In2GaBSb4 (space group Pm, No. 6); PET-OMAD-S (machine-learned potential); energy of mixing from InBSb2 and InGaSb2 in the P3m1 structure: 4.824 meV/atom